First-principles data

With WC, we obtain for Cr4N in Cmmm (at 5 GPa) a volume of 10.1 Å³/atom.

Calculations on La4Se3SCl4 in Pm (-1.2% biaxial strain in the (001) plane) with DFT-PBEsol yield a volume of 23.6 Å³/atom.

Calculations on tetragonal BaCd2AgZn in #107 with r2SCAN+D3(BJ)+SOC yield a volume of 24.9 Å³/atom.

Calculations on trigonal Cd3HgS2Te2 in #156 (-1% uniaxial strain along [0001]) with DFT (LDA) yield a volume of 28.8 Å³/atom.

With PET-MAD-S 1.6 (machine-learned potential), we obtain for CaCuO2 in P4/mmm (+1.5% uniaxial strain along [110]) a volume of 11.7 Å³/atom.

With r2SCAN+D4, we obtain for monoclinic Al2Si2O7 in #12 a volume of 9.7 Å³/atom.

With PET-MAD-S 1.6 (machine-learned potential), we obtain for tetragonal LuSc2InN4 in #123 a volume of 12.1 Å³/atom.

Calculations on tetragonal TaPt in #129 (-1.5% biaxial strain in the (100) plane) with DFT-r2SCAN yield a volume of 16.5 Å³/atom.